Simulation summary

Lu2TaNbN4O2 [Pm]
functional: HSE
mean distance from the Lu site to its 8 nearest neighbours: 2.477 Å

LiLu2NbO6 [P21/c]
functional: HSE
mean distance from the Lu site to its 8 nearest neighbours: 2.430 Å

LuNbO4 [P2/c]
functional: r²SCAN
mean distance from the Lu site to its 8 nearest neighbours: 2.324 Å